Computed values

Formula, System, Functional, Result
"hydrogen-passivated (2×1) reconstruction of the germanium (001) surface, outside the reaction site", "reaction Si4H10(g) → Si2H5* + Si2H5* (dissociative adsorption) at the two atoms of one dimer (bare Ge and bare Ge), lateral cell area of 2.56 nm²", r2SCAN+rVV10, "distance between Si and Ge at the transition state, the shorter of two bonds the reaction forms 2.80 Å; TS bond distance Si-Ge, longer of the two bonds formed in the reaction 3.35 Å; R(Si-Si) in the transition-state geometry, bond broken 2.52 Å; lower bound on the imaginary frequency of the transition state 92 1/cm"
adsorbate-free Si(001)-(2×1), "reaction SiH2Cl2(g) → SiHCl2* + H* (dissociative adsorption) at the two atoms of one dimer (bare Ge and bare Ge), lateral cell area of 2.36 nm²", r2SCAN+rVV10, "R(Si-Ge) in the transition-state geometry, new bond 2.67 Å; R(H-Ge) in the transition-state geometry, new bond 1.71 Å; R(Si-H) in the transition-state geometry, bond broken 1.70 Å; lower bound on the imaginary frequency of the transition state 97 1/cm"